{"compound": "cubic ordered ZnSe₀.₂₅S₀.₇₅", "space_group": "P4̄3m", "system": "Si interstitial, ordered structure, atoms exchanged with the bulk elements", "method": "DFT-HSE06", "remark": "a lower state may be missing; not checked against measurements", "formation energy with the Fermi level at midgap [eV]": 4.33, "most stable charge state with the Fermi level at midgap [e]": 2, "formation energy at the VBM for charge state +2 [eV]": 1.29, "formation energy at the VBM for charge state 0 [eV]": 4.49, "formation energy at the VBM for charge state -1 [eV]": 7.29}
{"compound": "cubic ordered In₀.₂₅Al₀.₇₅As", "space_group": "P4̄3m", "system": "F interstitial, chemically ordered alloy", "method": "r2SCAN with HSE06 band edges", "remark": "a lower state may be missing", "highest stable charge state [e]": 1, "q_min (lowest stable charge state) [e]": -1}
{"compound": "amorphous In-Ga-Zn oxide (In:Ga:Zn = 5:1:6)", "system": "O atom (neighbours Zn at 2.02 Å (which has 4 O), In at 2.05 Å (4 O), In at 2.07 Å (4 O); 2.67 Å from the defect) at an O vacancy (charge +1; the missing O was bonded to 2 In and 2 Zn; nearest metals Zn at 2.1 Å, In at 2.1 Å, Zn at 2.2 Å, In at 2.3 Å and Ga at 3.7 Å)", "method": "HSE06 on r2SCAN geometries", "remark": "a learned potential made the glass; the structure isn't a minimum in HSE06; it may ionize in a larger cell; this form is never the stable one in HSE06", "s-channel spin population in the atom's projector augmented-wave sphere [electrons]": 0.012, "spin-up minus spin-down p occupancy of the atom's PAW sphere [electrons]": 0.101}
{"compound": "isolated slab with 6 metal-atom layers built from bulk antipolar Pbca HfO₂ in the (001) orientation", "system": "Miller indices referred to the 10.0 × 5.2 × 5.0 Å cell, unpassivated, 1 Al_Hf + 1 H_i per 52 Å² surface cell, dopants in the second cation layer", "method": "r2SCAN+rVV10", "remark": "this method missed its lab check; includes a lasting rearrangement of the host; includes a move of the H to the surface", "segregation energy relative to the film center (negative = favorable) [eV per Al]": -1.788}
{"compound": "solid W(C9H14N2)(CO)5 (C9H14N2 has SMILES C=CCN1[C-]=[N+](CC=C)CC1)", "system": "molecular crystal, space group P21/c, 4 formula units per primitive cell", "method": "r2SCAN+rVV10//rev-vdW-DF2", "remark": "the same calculation in rev-vdW-DF2 missed its lab check on differences between like compounds", "vibrationless sublimation energy Δ_subE at 0 K [kJ mol⁻¹]": 140.8, "enthalpy of sublimation at 298 K [kJ mol⁻¹]": 135.6}
{"compound": "B-Nb₂O₅", "space_group": "C2/c", "system": "Fe interstitial", "method": "DD-RSH-CAM", "remark": "a lower state may be missing; less sure for a partly filled d or f shell; an unsure finite-size correction; the carriers may be the host's own; a charge may not be stable; this method missed its lab check", "(6+/3+) CTL above the VBM [eV]": 1.10, "(6+/3+) CTL below the CBM [eV]": 3.72}
{"compound": "a C dangling bond (backed by three Si) near the interface of nitrided SiO2 on the polar faces of 4H-SiC", "system": "0.9 Å into the 4H-SiC from interface 2, the C face, (000-1), of 4H-SiC against nitrided SiO2, total charge 0, reaction: C-H + H′2 → C-H′ + HH′", "method": "HISS + transition-state theory with a kT/h prefactor", "remark": "one path at one site in one model; the same calculation in HSE06 missed its lab check", "lg(kf/s⁻¹), ZPE-corrected, at 125 °C": -20.0, "lg(kf/s⁻¹), ZPE-corrected, at 400 °C": -6.3, "base-10 logarithm of the reverse rate constant (s⁻¹) including zero-point energy at 125 °C": -20.1, "base-10 logarithm of the reverse rate constant (s⁻¹) including zero-point energy at 400 °C": -6.4}
{"compound": "B4 OZn", "system": "Mg interstitial, charge state +2, free-carrier scattering neglected, defect concentration 1 × 10²⁰ cm⁻³, directionally averaged", "method": "HSE06 (partly with r2SCAN force constants) + T-matrix and Boltzmann transport", "remark": "the same calculation in r2SCAN missed its lab check on dopants that give free carriers; the defect's scattering is probably a little low; rough, as an atom is too loosely held to be harmonic", "lattice thermal conductivity κL at 200 K [W/mK]": 39.9, "lattice thermal conductivity κL at 400 K [W/mK]": 23.1, "lattice thermal conductivity κL at 600 K [W/mK]": 15.9}
{"compound": "non-crystalline In–Ga–Zn oxide with [In]:[Ga]:[Zn] = 1:1:4", "system": "Zn atom (neighbours O at 1.92, 2.00 and 2.12 Å; H at 1.63 Å; nearest metal Ga at 2.93 Å; 1.64 Å from the defect) at an O vacancy with one H 3.8 Å away (charge -1; as H on metal; the missing O was bonded to 1 In, 1 Ga and 2 Zn; the metals nearest to the vacant site are Zn at 1.6 Å, In at 1.6 Å, Zn at 2.1 Å, Zn at 2.4 Å and Ga at 2.9 Å)", "method": "r2SCAN ΔSCF", "remark": "not checked against measurements; a learned potential made the glass; it may ionize in a larger cell; metals trap two of the electrons, and in HSE06 such forms are almost never as stable as charge +1; without the cell's charged background, about 0.2 eV higher per unit of positive charge", "Zn 2p core-level shift (CLS) from the mean Zn binding energy in the pristine film [eV]": 0.61}
{"compound": "nitrogen-doped polar orthorhombic Hf₀.₅Zr₀.₅O₂ (space group Pca2_1), N on 3.12% of anion sites, compensating V_O on 1.56% of O sites", "system": "(001) layer under equibiaxial strain of -2%, one Hf₁₆Zr₁₆O₆₁N₂ special quasi-random cell, domain-wall-free polarization reversal through the tetragonal phase", "method": "DFT-r2SCAN", "remark": "not checked against measurements", "ferroelectric switching barrier [meV per formula unit]": 50.4, "energy of the switched state relative to the initial state, with the dopant sites unchanged [meV per formula unit]": 13.0, "c-axis spontaneous polarization, half the polarization change on switching [μC/cm²]": 54.1}
{"compound": "cubic InP", "space_group": "F4̄3m", "system": "arsenic on the phosphorus sublattice at the P-core 90° Shockley partial dislocation, Burgers vector 1/6⟨112⟩, line along ⟨110⟩, glide plane (111), core structure: glide set, with the double-period reconstruction, one defect per 16.7 Å of line", "method": "DFT-r2SCAN", "nearest-neighbour distance of As in the bulk, charge state 0 [angstrom]": 2.62, "q_Löwdin(As), bulk, defect charge 0 [e]": -0.26, "bulk defect relaxation volume (q = 0) [Å^3]": 5.1}
{"compound": "single Hf atom on freestanding monolayer 1H-MoSe₂ with one Mo and its six coordinating Se atoms removed", "method": "HSE06+rVV10 on r2SCAN+rVV10 geometries", "remark": "the same calculation in r2SCAN+rVV10 missed its lab check; the empty opening is metastable", "Eb at the lowest-energy site, relative to the free atom (positive = bound) [eV]": 9.17, "saddle-point energy for passing through, measured from the free-atom limit [eV]": -8.57, "ΔE_min (ref. adatom on pristine sheet) [eV]": -6.96, "energy of the penetration transition state referenced to the adatom on the pristine sheet [eV]": -6.36}
{"compound": "non-crystalline In–Ga–Zn oxide with [In]:[Ga]:[Zn] = 1:2:1", "system": "In atom (bonded to 5 O at 2.06 to 2.24 Å), sample 5, generated by quenching, no defect introduced", "method": "HSE06 on r2SCAN geometries", "remark": "such values missed their lab check, which had only other elements; a learned potential made the glass", "¹¹⁵In C_Q [MHz]": -260}
{"compound": "hydroxylated Al₂O₃(0001) of the α phase, with 15.3 bridging OH groups per nm²", "system": "reaction O-H* + Al(iBu)3 → O-Al(iBu)2* + isobutane (first ligand exchange), 1.37 nm² supercell", "method": "HSE06-D3(BJ)//r2SCAN+rVV10", "remark": "not checked against measurements", "E_ads before reaction (negative = bound) [eV]": -1.95, "reaction energy after byproduct desorption, relative to the separated reactants [eV]": -2.96, "E(separated products) − E(separated reactants) at the best site found [eV]": -3.11, "ΔE_rxn from separated reactants to products still adsorbed on the surface [eV]": -3.47, "energy change on desorption of the product molecule (adsorbed → gas) [eV]": 0.51}
{"compound": "non-crystalline In–Ga–Zn oxide with [In]:[Ga]:[Zn] = 3:1:1", "system": "O atom (bonded to 4 In; 3.44 Å from the defect) at an O vacancy holding two H (charge +2; as one H on metal and a hydroxyl; the missing O was bonded to 1 In and 2 Ga; nearest metals Ga at 1.9 Å, Ga at 2.2 Å, In at 2.8 Å, In at 3.4 Å and In at 3.5 Å)", "method": "HSE06 on r2SCAN geometries", "remark": "such values missed their lab check; a learned potential made the glass", "¹⁷O quadrupolar coupling constant C_Q [MHz]": 1.61}
{"compound": "Ta(110) with 3.3 Cl per nm² on its terrace", "system": "etch step *TaOCl + *Cl → TaOCl2(g) (the Ta is an adatom, and takes Cl from the terrace), 1.23 nm² cell", "method": "transition-state theory on r2SCAN+rVV10", "remark": "not checked against measurements; a higher saddle may lie on the way; the products lie above the transition state", "log10[k(25 °C)/s⁻¹] for crossing the barrier": -2.3, "log10[k(250 °C)/s⁻¹] for crossing the barrier": 4.1, "log10[k(600 °C)/s⁻¹] for crossing the barrier": 7.5}
{"compound": "regular Si-Si bond with added F near the interface of SiO₂ on relaxed Si₀.₅Ge₀.₅(001)", "system": "located in Si₀.₅Ge₀.₅, interface 2 at a distance of 0.7 Å", "method": "TASK", "remark": "one site in one model; shallow levels aren't counted; the passivant doesn't stay bonded at the defect", "thermodynamically stable charge state for EF at the Si₀.₅Ge₀.₅ valence band maximum [e]": 1, "stable charge state for the Fermi level at the Si₀.₅Ge₀.₅ conduction band minimum [e]": -1}
{"compound": "non-crystalline In–Ga–Zn oxide with [In]:[Ga]:[Zn] = 5:1:3", "system": "Zn atom (bonded to 4 O; 3.54 Å from the defect) at an O vacancy with one H 3.8 Å away (charge -1; as H on metal; the missing O was bonded to 1 Ga and 2 Zn; the metals nearest to the vacant site are In at 1.6 Å, In at 1.8 Å, Zn at 1.9 Å, Zn at 3.5 Å and In at 3.6 Å)", "method": "DFT-r2SCAN", "remark": "not checked against measurements; a learned potential made the glass; it may ionize in a larger cell; metals trap two of the electrons, and in HSE06 such forms are almost never as stable as charge +1; without the cell's charged background, about 0.2 eV higher per unit of positive charge; with the core hole its sign may differ", "initial-state Zn 1s binding energy relative to the average for zinc in the defect-free film [eV]": 0.14, "initial-state zinc 1s core-electron binding energy minus that of the same atom without the defect [eV]": 0.03}
{"compound": "cubic AlRu", "space_group": "Pm3̄m", "system": "random substitution of aluminum by gallium, 25.0 defects per 100 lattice sites, i.e. 50% of the Al sublattice", "method": "LDA on PBEsol geometries", "N(EF) [states/(eV atom)]": 0.80}
{"compound": "solid Ni(S2CNEt2)2", "system": "molecular crystal, space group P21/c, Z = 2 in the primitive cell", "method": "rev-vdW-DF2", "remark": "this method missed its lab check on differences between like compounds", "ΔZPE of sublimation [kJ mol⁻¹]": -2.4}
{"compound": "amorphous In2O3", "system": "O atom (bonded to 4 In; 2.63 Å from the defect) at an O vacancy holding one H (charge -1; as H on metal; the missing O was bonded to 4 In; nearest metals In at 1.9 Å, In at 2.2 Å, In at 2.4 Å, In at 2.4 Å and In at 3.4 Å)", "method": "DFT-r2SCAN", "remark": "not checked against measurements; a learned potential made the glass; it may ionize in a larger cell; metals trap two of the electrons, and in HSE06 such forms are almost never as stable as charge +1; includes a lasting rearrangement of the glass; without the cell's charged background, about 0.2 eV higher per unit of positive charge; with the core hole its sign may differ", "initial-state O 1s binding energy relative to the average for oxygen in the defect-free film [eV]": 0.00, "initial-state oxygen 1s core-electron binding energy minus that of the same atom without the defect [eV]": 0.16}
{"compound": "gas-phase dissociative ionization e⁻ + S(OEt)2 → S(OEt) + OEt⁺ (rearranged) + 2 e⁻", "method": "r2SCAN-D4//ωB97X-D3(BJ)", "remark": "not checked against measurements", "thermochemical threshold Eth(0 K) [eV]": 8.91}
{"compound": "CdI2-type HfS₂", "system": "Ir substitutional on Hf, dopant-favourable growth limit, (Δμ_Ir, Δμ_Hf) = (-0.39, -4.21) eV with respect to the elements", "method": "r2SCAN+rVV10 with HSE06 band edges", "remark": "not checked against measurements", "formation energy at the VBM for charge state -1 [eV]": 1.96, "formation energy with the Fermi level at midgap [eV]": 1.04}
{"compound": "(001)-oriented polar orthorhombic Hf₀.₅Zr₀.₅O₂ (space group Pca2_1) between short-circuited oxygen-terminated RuO₂(100) electrodes", "system": "6 cation planes thick, ordered alloy, rutile RuO2 strained to fit the film, abrupt single-domain model, polarization counted from cubic fluorite, polarity named as it started, planes counted from the interface that the polarization points away from", "method": "r2SCAN+rVV10", "remark": "not checked against measurements; the film distorted out of its phase", "polar cation–anion offset (out of plane, cation plane no. 2) [angstrom]": -0.03, "polar cation–anion offset (out of plane, cation plane no. 3) [angstrom]": 0.13, "polar cation–anion offset (out of plane, cation plane no. 4) [angstrom]": 0.02, "polar cation–anion offset (out of plane, cation plane no. 5) [angstrom]": 0.12}
{"compound": "cubic BeCu (111)", "space_group": "Pm3̄m", "system": "15.4 Å slab cut with a step profile, in-plane cell lengths 3.78 and 6.54 Å, Cu lying 1.24 Å inward of the outermost atom", "method": "DFT-r2SCAN", "Bader charge [e]": -1.32, "nearest Cu–Be separation [angstrom]": 2.287}
{"compound": "F-terminated Si(110) (one F per surface Si atom)", "system": "etch step (*Si)(*SiF)2SiF + F2(g) → (*Si)(*SiF)SiF2 + *SiF2 (F2 breaking the Si-Si chain bond), 1.25 nm² surface cell", "method": "HSE06-D3(BJ)//r2SCAN+rVV10", "remark": "its k-points omit Γ, so the gap may be too wide", "calculated electronic gap of the starting thin slab model, counting surface states [eV]": 2.43, "pre-reaction highest occupied energy level of the slab with respect to vacuum [eV]": -7.36, "LUMO level of the slab before the etch step (E_vac = 0) [eV]": -4.93, "calculated HOMO–LUMO gap of the thin slab at the transition state, including surface states [eV]": 1.46}
{"compound": "third transition structure in water-induced Si-N bond breaking of the SiF₃-NHSiH₃ model cluster of silicon nitride, in aqueous solution", "system": "2 further explicit waters, in pure water, associative path; at this point: Si-O breaks and H transfer", "method": "ωB97M-V/SMD//B3LYP-D4", "Wiberg index of the scissile Si–N bond to the leaving group": 0.75, "IAO net charge q(Si) of the central atom [e]": 1.96, "IAO partial charge of the leaving nitrogen atom [e]": -1.19}
{"compound": "a-InGaO (In:Ga = 1:5)", "system": "O atom (neighbours Ga at 1.86 Å (which has 4 O), Ga at 1.91 Å (5 O), In at 2.14 Å (6 O); 3.73 Å from the defect) at an O vacancy (charge +2; the missing O was bonded to 1 In and 2 Ga; nearest metals Ga at 2.5 Å, In at 2.7 Å, In at 3.4 Å, Ga at 3.6 Å and Ga at 3.7 Å)", "method": "HSE06 on r2SCAN geometries", "remark": "such values missed their lab check; a learned potential made the glass; includes a lasting rearrangement of the glass", "¹⁷O quadrupolar coupling constant C_Q [MHz]": 4.80, "quadrupolar asymmetry parameter ηQ": 0.23}
{"compound": "second intermediate species formed as HF splits the silicon–oxygen bond of SiF₃-OSiH₃ (a cluster mimicking SiO₂) in aqueous solution", "system": "6 further explicit waters, etchant at 1 mol/L, associative path; at this point: adduct", "method": "ωB97M-V/SMD//B3LYP-D4", "Wiberg index of the scissile Si–O bond to the leaving group": 0.50, "IAO net charge q(Si) of the central atom [e]": 1.97, "IAO partial charge of the leaving oxygen atom [e]": -0.97}
{"compound": "first transition state for hydrolysis of the Si-Ge bond of the SiGe cluster model Si(GeH₃)(OH)₂-GeH₃ in aqueous solution", "system": "2 further explicit waters, in pure water, associative path; at this point: Si-O forms", "method": "ωB97M-V/SMD//B3LYP-D4", "Wiberg index of the scissile Si–Ge bond to the leaving group": 0.83, "IAO net charge q(Si) of the central atom [e]": 1.20, "IAO partial charge of the leaving germanium atom [e]": 0.06, "Wiberg bond order of the Si–O bond being formed": 0.20}
{"compound": "post-reaction complex of the gas-phase protolysis PtF₆ + CH₃CH₂OH → Pt(CH₃CH₂O)F₅ + HF", "system": "triplet state", "method": "r2SCAN-D4//ωB97X-D3(BJ)", "remark": "not checked against measurements; strong spin-orbit coupling is left out", "enthalpy minus the summed enthalpies of the isolated reactants, all at 298 K [kJ mol⁻¹]": -159.0}
{"compound": "tetragonal O₄SiZr", "space_group": "I4₁/amd", "system": "La–F defect pair (La_Zr–F_O), charge +1, spin 1/2, about C1 symmetry, nucleus: La with 7 O at 2.25 to 2.46 Å and 1 F at 2.41 Å, part of the defect, 4.87 Å from the atom with the most spin", "method": "DFT-HSE06", "remark": "the defect's images may have set the spin's place", "local spin population from Voronoi analysis [electrons]": 0.003, "site-projected net spin of p character (PAW sphere) [electrons]": 0.003}